Ru(0001), with a full layer of H in fcc hollows, Ru atom (in a molecule with no bond to the surface; bonded to 10 C) of intact adsorbed Ru(EtCp)2, coverage 0.99 per nm² by RPBE ΔSCF on r²SCAN+rVV10 geometries (remark: its lab check passed, but had no case like this; a charge-transfer final state, so the main line may lie higher; less sure for a transition metal in a compound) → core-level Ru 3d5/2 binding energy (from the Fermi level, calibrated to one measured line) 279.91 eV, core-level Ru 3d5/2 binding-energy shift (relative to the substrate's own line) -0.08 eV
gaseous CrO2(OH)(OtBu), name: (tert-butoxo)(hydroxo)dioxochromium by ωB97M-V//ωB97X-D3(BJ) (remark: not checked against measurements; the double hybrid and the other functionals disagree) → vertical ionization energy 10.54 eV, vertical electron affinity 2.07 eV, adiabatic electron affinity 2.92 eV, anion vertical detachment energy 3.86 eV
YAG (YAG) in Ia-3d, Pd incorporated on the Y sublattice (Pd_Y) by r²SCAN with HSE06 band edges → zero phonon line (electron capture at charge 0) 3.60 eV, relaxation energy (electron capture at charge 0) 1.17 eV, mean phonon energy (electron capture at charge 0) 68 meV, lower bound on the Huang Rhys factor (electron capture at charge 0) 17.1, classical barrier to nonradiative capture (electron capture at charge 0) 1.26 eV, emission width at 300 K (electron capture at charge 0) 0.72 eV
Al3Sc (scandium trialuminide) in Pm-3m, random distribution of Mo on the Sc sublattice, c = 5.8/100 per lattice site, or 23% relative to Sc sites only by r²SCAN on PBEsol geometries → density of states at the Fermi level 0.37 states/(eV atom)
amorphous In-Ga-Zn oxide (In:Ga:Zn = 1:4:1), Ga atom (neighbours O at 1.81, 1.84, 1.88 and 1.98 Å; nearest metal Zn at 2.82 Å; 2.61 Å from the defect) at interstitial H (charge +1; as a hydroxyl; nearest metals Ga at 2.5 Å, Ga at 2.6 Å, Ga at 2.6 Å, Ga at 3.1 Å and Ga at 3.2 Å) by r²SCAN (remark: such values missed their lab check; a learned potential made the glass; the sign means little, as η is near 1) → quadrupole coupling C_Q of ⁷¹Ga -25.4 MHz, field-gradient asymmetry η 0.94
α-cristobalite SiO2(101) with 4.9 single silanols per nm², band of the C-H stretch of CH2 bonded to C and N (the 3rd highest in wavenumber of 3 such; 2 modes per cell) at the reacting site after the step O-H* + SiMe3(NC4H8) → O-SiMe2(NC4H8)* + CH4, 1.6 nm² cell by rev-vdW-DF2 (remark: such values missed their lab check in r2SCAN+rVV10; the product may have lower forms) → harmonic wavenumber (intensity-weighted mean) 2877 cm-1
zinc-blende SiGe, Mn incorporated on the Si sublattice (Mn_Si), an ordered alloy, charge 0, spin 3/2, about C3v symmetry, nucleus: Ge with 3 Si at 2.38 Å and 1 Mn at 2.45 Å, 2.45 Å from the atom with the most spin by HSE06 (remark: may be spin-contaminated; sensitive to the k-mesh; rough, as it's sensitive to the k-mesh; the isotropic part lacks core polarization) → isotropic ⁷³Ge hyperfine coupling a 5.45 MHz, axial ⁷³Ge hyperfine coupling b (A∥ = a + 2b) 0.01 MHz
the aqueous oxidation of the Si-P bond of Si(OH)3-PH2 (a cluster model of phosphorus-doped silicon) by peracetic acid, 3 further explicit waters, etchant at 1 mol/L, an alternative to the lowest path found, multistep oxidation by r²SCAN-D4/SMD//B3LYP-D4 (remark: this method missed its lab check) → Gibbs energy barrier at 25 °C (largest rise from the reactants or any minimum reached first) 41.6 kJ/mol
layered hexagonal phase of AlN with zirconium on 6.25% of the cation sites and a compensating cation-vacancy concentration of 2.08% of those sites, constrained to stay flat, epitaxial constraint: wurtzite-phase (0001), biaxial strain 0%, single quasirandom configuration, Al44Zr3N48 by HSE06 on r²SCAN+rVV10 geometries (remark: not checked against measurements) → energy relative to the wurtzite film 322.6 meV per formula unit
monoclinic hafnium oxide, Ca–H defect pair (Ca_Hf–H_i), charge 0, spin 1/2, about C1 symmetry, nucleus: Ca with 1 H at 2.18 Å and 7 O at 2.21 to 2.48 Å, part of the defect, 2.48 Å from the atom with the most spin by PBEsol on HSE06 geometries (remark: this charge is never the stable one; the sign means little, as η is near 1) → quadrupole coupling eQVzz/h of ⁴³Ca -1.17 MHz
BaTiO3 in the perovskite structure with 2 La and 2 Ga substituting for Ba and Ti, respectively, per 8 f.u., single quasirandom supercell with Cm symmetry at zero stress by r²SCAN+rVV10 (remark: not checked against measurements) → mean bond length of Ga 2.012 Å, shortest bond of Ga 1.980 Å, effective coordination number of Ga 6, largest displacement of Ga from its ideal site 0.04 Å, largest displacement of O from its ideal site 0.12 Å
hydroxylated monoclinic ZrO2(-111), with 4.5 bridging OH per nm², surface Zr atom (bonded to 6 O, and to O of the adsorbate; 1.6 Å below the adsorbate-free surface's top heavy atom; one of 2 alike) beside intact adsorbed Si(OEt)4, coverage 0.75 per nm² by HSE06 ΔSCF on r²SCAN+rVV10 geometries (remark: its lab check passed, but had no case like this; its calibration, in a metal, may not carry over; a bond of the surface opens; less sure for a transition metal in a compound) → core-level Zr 3d5/2 binding energy (from the vacuum level of the adsorbate-free surface, calibrated to one measured line) 186.25 eV
alpha-alumina, La–La defect pair (La_Al–La_Al), charge +1, spin 1/2, about C1 symmetry, nucleus: La with 10 O at 2.15 to 3.01 Å, part of the defect, 4.11 Å from the atom with the most spin by HSE06 → net spin on the atom (in its Voronoi cell) 0.029 electrons, net s spin on the atom (in its PAW sphere) 0.003 electrons, net p spin on the atom (in its PAW sphere) 0.021 electrons, net d spin on the atom (in its PAW sphere) 0.006 electrons, net f spin on the atom (in its PAW sphere) 0.002 electrons
diamond (carbon), C–H defect pair (C_i–H_i), M_tot = 1 μ_B at q = 0, M_tot = 0 μ_B at q = -1 by HSE06 → transition level above valence band (0/-1) 4.24 eV, transition level below conduction band (0/-1) 1.05 eV
Si2N2O (disilicon dinitride oxide) in Cmc21, Ti incorporated on the Si sublattice (Ti_Si), net spin moment: 2 μB for charge -2, 1 μB for charge -3, metastable defect configuration for charge -2 by DD-r²SCAN (remark: one charge is never the lowest (negative U); such values missed their lab check) → relaxation energy (charge -2, from the geometry of charge -3) 1.20 eV, Huang Rhys factor (charge -2, from the geometry of charge -3) 20, effective phonon energy (charge -2, along the -2/-3 configuration coordinate) 52 meV, relaxation energy (charge -3, from the geometry of charge -2) 1.35 eV, Huang Rhys factor (charge -3, from the geometry of charge -2) 20, effective phonon energy (charge -3, along the -2/-3 configuration coordinate) 60 meV
overall reaction Mo(C6H6)2(g) + 6NH3(g) = Mo(s) + C6H6(g) + 6HCN(g) + 9H2(g) by optB88-vdW//rev-vdW-DF2 (remark: this method missed its lab check, putting depositions too far uphill) → electronic reaction energy 10.73 eV, reaction free energy with each gas at 1 bar (200 °C) 2.68 eV, reaction free energy with each gas at 1 bar (300 °C) 1.43 eV, reaction free energy with each gas at 1 bar (400 °C) 0.17 eV
acid dissociation [Ce(C3H3O4)(OH)(H2O)6]²⁺ ⇌ [Ce(C3H2O4)(OH)(H2O)4]⁺ + 2 H2O + H⁺ in water, ligand, in any protonation state: malonate by LC-ωPBE-D3(BJ)/SMD//B3LYP-D4 with no outer waters and a literature proton hydration energy (remark: the same calculation in ωB97M-V/SMD missed its lab check; the method's mean absolute error on like measurements is 4.1 log units) → pKa at 25 °C -2.7
amorphous InGaZnO4 (bare surface), recoil ejection of O from the surface, momentum imparted along the outward normal to O lying 0.38 Å below the uppermost atom and held to the surface by 2 O-Ga bonds, 1.16 nm² surface cell at 0 K by r²SCAN molecular dynamics (remark: not checked against measurements; a learned potential made the glass; from the kinematics of one elastic head-on hit from behind, so not a sputtering threshold) → minimum He ion energy to give the threshold recoil 11.0 eV, minimum Ne ion energy to give the threshold recoil 7.14 eV, minimum Ar ion energy to give the threshold recoil 8.63 eV, minimum Kr ion energy to give the threshold recoil 13.1 eV, minimum Xe ion energy to give the threshold recoil 18.2 eV, minimum electron energy to give the threshold recoil 49.0 keV
SrF2 (111), reaction Sr* + NH3(g) → Sr(NH3)* at a top Sr atom (originally bonded to 7 F), 1.29 nm² slab cell by rev-vdW-DF2//r²SCAN+rVV10 (remark: not checked against measurements) → reaction energy of the ligand's uptake -0.51 eV
a Si vacancy near the interface of HfO2/SiO2 on Si(001), 7.2 Å into the Si from interface 1, the upper (001) face of Si against SiO2, at a site bonded to 4 Si by HSE06 (remark: one site in one model) → net spin moment (charge state -2) 0.00 μB, shortest distance across the vacancy, Si-Si (charge state -2) 2.61 Å
the aqueous cleavage of the Si-N bond of SiF3-NHSiF3 (a cluster model of silicon nitride) by OH⁻, 3 further explicit waters, etchant at 1 mol/L, associative path by r²SCAN-D4/SMD//B3LYP-D4 (remark: this method missed its lab check; the change with temperature is unreliable; ωB97M-V's Si-N barriers are far below those from measured etch rates) → log10 of the Eyring rate per bond in s⁻¹ (80 °C, 1 mol/L of etchant) 1.9
reaction Ir(EtCp)(cod)* → Ir(cod)* + (EtCp)* on Ir(100), cod: 1,5-cyclooctadiene by harmonic transition-state theory on RPBE//rev-vdW-DF2 (remark: DFT didn't follow the whole path; the reactant is unbound in this method, so this means little) → log10 of the forward rate constant in s⁻¹ (200 °C) 10.2, log10 of the forward rate constant in s⁻¹ (300 °C) 10.7, log10 of the forward rate constant in s⁻¹ (400 °C) 11.0
Ga_As defect near the Al2O3/In0.5Ga0.5As(001) interface with cation termination, site bound to 2 Ga and 2 In in In0.5Ga0.5As, 7.9 Å from interface 2, where its lower cation-terminated (001) face meets Al2O3 by HSE06 (remark: one site in one model; one charge is only metastable; this method missed its lab check) → transition level above valence band of In0.5Ga0.5As (+1/0) -0.06 eV, transition level below conduction band of In0.5Ga0.5As (+1/0) 0.58 eV, transition level above valence band of amorphous Al2O3 (+1/0) 1.83 eV, transition level below conduction band of amorphous Al2O3 (+1/0) 3.61 eV, transition level above valence band of In0.5Ga0.5As (-1/-2) 0.76 eV, transition level below conduction band of In0.5Ga0.5As (-1/-2) -0.24 eV
NbAl3 (niobium trialuminide) in I4/mmm, Ir incorporated on the Al sublattice (Ir_Al), lowest of the nonequivalent sites, elemental-reference or zero-vacancy-energy bounds for the rich limits, equilibrium with other compounds disregarded by r²SCAN (remark: not checked against measurements) → solution energy (Nb-rich, Ir from bulk Ir) -0.39 eV, solution energy (Al-rich, Ir from bulk Ir) 0.25 eV
HfZrO4 (HZO) in Pc, oxygen–zirconium divacancy (V_O–V_Zr), O position, neighbour shell 1 Hf + 2 Zr averaging 2.11 Å, spin moment 1 μB at q = +1, 0 μB at q = 0, metastable at q = +1 by r²SCAN (remark: such barriers missed their lab check, and real ones can be far lower) → classical capture barrier from the configuration-coordinate curves (electron capture at charge +1) 1.57 eV
rutile tin dioxide in P42/mnm, Y incorporated on the Sn sublattice (Y_Sn), charge +1, spin 1, about C2v symmetry, nucleus: Sn with 6 O at 2.00 to 2.16 Å, 2.16 Å from the atom with the most spin, mean of 2 alike by HSE06 → net spin on the atom (in its Voronoi cell) -0.006 electrons, net s spin on the atom (in its PAW sphere) -0.003 electrons, net p spin on the atom (in its PAW sphere) -0.006 electrons, net d spin on the atom (in its PAW sphere) -0.003 electrons, net f spin on the atom (in its PAW sphere) 0.001 electrons
single Pt adatom on single-layer WSe2 with its in-plane lattice constant expanded by 3% in both directions by transition-state theory on HSE06//r²SCAN+rVV10 with r²SCAN+rVV10's prefactor (remark: the same calculation in r2SCAN+rVV10 missed its lab check on barriers) → rate per path of hopping in the easiest direction (25 °C) 1.7 s⁻¹, rate per path of hopping in the easiest direction (100 °C) 520 s⁻¹, rate per path of hopping in the easiest direction (250 °C) 370000 s⁻¹, rate per path of hopping in the easiest direction (400 °C) 1.4e+07 s⁻¹
beta-Ga2O3 (010) (clean surface), Cl atom (in AlCl2; bonded to Al, and to Ga of the surface) of reacted AlCl3 (split into AlCl2 (on Ga and O) and Cl (on Ga)), θ = 0.73 nm⁻² by r²SCAN ΔSCF on r²SCAN+rVV10 geometries (remark: its lab check passed, but had no case like this; the surface is metastable, as it has a lower form; other products may be lower) → core-level Cl 2p3/2 binding energy (from the vacuum level of the adsorbate-free surface, calibrated to one measured line) 205.97 eV
SiH2Cl2(ads) → SiH2Cl(ads) + Cl(ads) on RhSi(011) (MnP structure, b < a < c), Si termination, Si precoverage 12.6 nm⁻², slab cell with a surface area of 1.58 nm² by RPBE//rev-vdW-DF2 (remark: the surface itself rearranges; the search may have missed a lower arrangement of the layer) → reverse activation barrier from the separately adsorbed products 1.53 eV
wurtzite GaN in P63mc, Fe on Ga's site next to In on Ga's site, charge +1, spin 2, about Cs symmetry, nucleus: In with 4 N at 2.09 to 2.16 Å, part of the defect, 3.2 Å from the atom with the most spin by HSE06 → quadrupole coupling eQVzz/h of ¹¹⁵In 147 MHz, field-gradient asymmetry η 0.32, net spin on the atom (in its Voronoi cell) 0.005 electrons, net s spin on the atom (in its PAW sphere) 0.005 electrons, net d spin on the atom (in its PAW sphere) -0.002 electrons
Al-doped ZnSe (F-43m, 6.25% of Zn sites substituted, 1.4×10²¹ cm⁻³), periodically repeated neutral dopants, lattice constants fixed at the undoped r2SCAN values, no SOC by LAK on r²SCAN geometries (remark: not checked against measurements) → band velocity relative to the undoped band's (corrected for the array's band folding, at the Fermi surface) 0.99, spectral weight kept by the unfolded band (at the Fermi surface) 96 %, share of the band on Al (at the Fermi surface) 6.0 %, share of the band on the replaced atom before doping (at the Fermi surface) 3.6 %
amorphous In-Zn oxide (In:Zn = 2:1), O atom (bonded to 3 In and 1 Zn; 2.66 Å from the defect) at an O vacancy (charge 0; the missing O was bonded to 4 In; nearest metals In at 1.7 Å, In at 2.4 Å, In at 2.5 Å, In at 2.8 Å and Zn at 3.7 Å) by r²SCAN (remark: such values missed their lab check; a learned potential made the glass; includes a lasting rearrangement of the glass) → quadrupole coupling C_Q of ¹⁷O -2.35 MHz, field-gradient asymmetry η 0.60